The (11-20) surface of Cu2Al3 [P-3m1] (8.2 Å film) was studied in HSE06, where its calculated band gap equals 0.00 eV.
The neutral Ge vacancy (VGe) (site 2 of 2) in YGe2TaO8 [I-4, No. 82] (24-atom cell, from the pure elements) was studied in vdW-DF-cx (remark: doubtful: it includes the strain energy of another functional's geometry), where its E_form equals 10.27 eV.
A substitutional Ag impurity at the Ca site (AgCa) in AlCaLiN2 [P2_1/c, No. 14] (1 in 8) was studied in HSE06, where its lattice parameter a equals 5.766 angstrom, its unit-cell edge length b equals 6.814 angstrom, its cell parameter along the c axis equals 5.750 angstrom, its mean dopant-site bond length (CN = 12) equals 2.719 angstrom and its relative change in volume per atom equals -0.410 %.
The (10-10) surface of SrMgAl4 [P6/mmm] (16.1 Å film) was studied in HSE06, where its E_vac − E_F equals 4.02 eV.
Within r2SCAN, a substitutional Sn impurity at the Bi site (SnBi) in LiGeBiTe3 [P3m1, No. 156] (1 in 4) is found to have a calculated widest gap in the density of states around E_F of 0.992 eV and a calculated highest occupied to lowest unoccupied eigenvalue gap of 0.000 eV.
Within PET-MAD-S 1.6 (machine-learned potential), CaRuB [P4/nmm] is found to have an atomic volume of 20.4 Å³ per atom.
Within vdW-DF-cx, ordered Cd0.75Zn0.25Te0.5Se0.5 [C2, No. 5] is found to have a compression modulus of 48 GPa.
Na2AcSbTe4 [P2/m] was studied in HSE06, where its calculated widest gap in the density of states around E_F equals 1.268 eV and its calculated highest occupied to lowest unoccupied eigenvalue gap equals 1.268 eV.
Within r²SCAN+SOC, Hf4N5 [I4/m, No. 87] is found to have a density of states within about 0.4 eV of the Fermi energy of 0.180 states/eV per atom.
As substituting for P (next to 4 In) in In4AlP4Sb [I-4m2] (1 in 12) was studied in SG4 (remark: doubtful: it includes the strain energy of another functional's geometry), where its substitutional energy equals 0.02 eV.
Within LDA, a neutral native As interstitial (As_{i}) in ScY2As2 [P4/mbm, No. 127] (30-atom cell) is found to have a density of states within about 0.4 eV of the Fermi energy of 0.650 states/eV per atom.
A (110) film of Ni3Sc2Y (about 9 Å thick) was studied in PBEsol, where its lattice parameter a equals 4.512 angstrom, its unit-cell edge length b equals 9.594 angstrom, its average nearest-neighbor distance equals 2.562 angstrom and its z_max − z_min of the atomic positions equals 7.235 angstrom.
A substitutional Al impurity at the Ga site (AlGa) (site 5 of 8) in ordered GaP0.25As0.625Sb0.125 [Pm, No. 6] (1 in 16) was studied in HSE06, where its calculated widest gap in the density of states around E_F equals 0.876 eV and its calculated highest occupied to lowest unoccupied eigenvalue gap equals 0.876 eV.
A neutral native N interstitial (N_{i}) in ordered In0.75Ga0.125Al0.125N [Pm, No. 6] (32-atom cell) was studied in HSE06, where its calculated widest gap in the density of states around E_F equals 0.528 eV, its calculated highest occupied to lowest unoccupied eigenvalue gap equals 0.528 eV, its net magnetic moment of the simulation cell (spin only) equals 1 μ_B and its largest on-site spin moment equals 0.408 μ_B.
A substitutional Pb impurity at the As site (PbAs) (3-fold site) in As3Se2 [R-3m, No. 166] (1 in 21) was studied in HSE06+D3(BJ), where its substitutional energy equals -0.37 eV.
Within HSE06, the neutral In vacancy (VIn) in InZn4Ag [F-43m, No. 216] (24-atom cell) (remark: doubtful) is found to have a density of states within about 0.4 eV of the Fermi energy of 0.260 states/eV per atom.
Within r²SCAN+rVV10, the (100) surface of Ta2AlScO8 [Cmmm, No. 65] (9.7 Å film) is found to have an electron affinity of 5.93 eV.
A sheet of Nb5Se2 [I4/mmm, No. 139] (2 layers) was studied in rVV10, where its density of states within about 0.2 eV of the Fermi energy equals 0.814 states/eV per atom.
Within PBEsol, the (11-20) surface of IrCuS2 [R-3m, No. 166] (14.3 Å film) is found to have a γ_surf of 1.08 J m⁻².
The neutral P vacancy (VP) (next to 7 Mg) in Mg5CaP4 [P-3m1, No. 164] (40-atom cell) was studied in PBEsol (remark: doubtful), where its calculated widest gap in the density of states around E_F equals 0.670 eV.
A (100) film of TiFePt2 (about 8 Å thick ({110} on the underlying tetragonal axes), with Mn for the outermost Fe) was studied in LDA (remark: doubtful), where its density of states within about 0.2 eV of the Fermi energy equals 0.810 states/eV per atom, its spin polarization near E_F equals -34.95 % and its largest on-site spin moment equals 4.016 μ_B.
Within PBEsol, the neutral Ge vacancy (VGe) (10-fold site) in ordered Ta5Ge2.5Si0.5 [F222, No. 22] (32-atom cell, from the pure elements) is found to have an E_form of 4.02 eV.
Within r2SCAN, the (100) surface of AuRbS2 [Cmcm, No. 63] (11.4 Å film) is found to have an electron affinity of 3.66 eV.
A neutral P vacancy in LaPdGeP [P4/nmm] (32-atom cell) was studied in PBEsol, where its density of states within about 0.4 eV of the Fermi energy equals 0.523 states/eV per atom.
Zn2CdS3 [Cm, No. 8] was studied in PBEsol, where its lattice parameter a equals 6.725 angstrom, its unit-cell edge length b equals 3.885 angstrom, its cell parameter along the c axis equals 9.905 angstrom, its crystallographic density D_x equals 4.472 g/cm³, its average nearest-neighbor distance equals 2.350 angstrom and its average distance from Zn to its 4 nearest neighbors equals 2.347 angstrom.
The neutral Sc vacancy (VSc) in Os7Sc4Ge6 [Im-3m, No. 229] (34-atom cell) was studied in r2SCAN, where its density of states within about 0.4 eV of the Fermi energy equals 0.714 states/eV per atom.
Within SOGGA, Sc3LuGe4 [Cm, No. 8] is found to have an atomic volume of 18.9 Å³ per atom.
Within HSE06, the neutral Si vacancy (VSi) in Al3FeTi3Si2 [P31m, No. 157] (27-atom cell) is found to have a density of states within about 0.4 eV of the Fermi energy of 0.490 states/eV per atom.
A substitutional Ag impurity at the Cd site (AgCd) (site 3 of 3) in ordered Cd0.5Hg0.5Se0.5Te0.5 [Cm, No. 8] (11.1% Ag) was studied in r2SCAN, where its lattice parameter a equals 19.55 angstrom, its unit-cell edge length b equals 4.483 angstrom, its cell parameter along the c axis equals 8.999 angstrom, its mean dopant-site bond length (CN = 4) equals 2.734 angstrom and its relative change in volume per atom equals -0.780 %.
Within r²SCAN+D3(BJ), the (110) surface of In2AsBi [I-42d, No. 122] (9.2 Å film) (remark: doubtful: it includes the strain energy of another functional's geometry) is found to have a γ_surf of 0.52 J m⁻².
A substitutional Ta impurity at the K site (TaK) in rhombohedral NbKO3 (1 in 7) was studied in r2SCAN (remark: doubtful: differences from other cells or methods may come from unequal k-meshes, smearings or other settings), where its largest on-site spin moment equals 0.353 μ_B.
Within PBEsol, a neutral Sb-on-In antisite (SbIn) (site 3 of 8) in ordered InP0.75As0.125Sb0.125 [Pm, No. 6] (32-atom cell, from the pure elements) is found to have an E_form of 1.57 eV.